Computed values

1. clean, distorted cubic TaN(100) surface, Ru atom (bonded to 7 C, and to Ta of the surface) of intact adsorbed Ru(EtCp)2, adsorbate coverage of 0.65 per nm²: r²SCAN+rVV10 (remark: the thin slab distorts; the surface is metastable, as it has a lower form; a lower magnetic state wasn't used; partly dissociated, with a bond stretched by over 18%; a bond of the surface opens) shortest Ru–C bond 2.17 Å, largest bonded Ru–C distance 2.50 Å, Ru–Ta bond length to the surface 2.28 Å, height along the surface normal, measured from the adsorbate-free slab's topmost heavy atom 2.2 Å